Computed values

With DD-r²SCAN, we obtain for a C–O defect pair (C(i)–O(i)) in 4H-SiC (net magnetization 0 μB (q = 0), 1 μB (q = -1), metastable geometry for q = 0) (remark: such values missed their lab check) a luminescence band width at 0 K for capture of an electron by the defect with charge 0 of 0.48 eV and a PL FWHM (0 K, hole capture, initial charge -1) of 0.47 eV.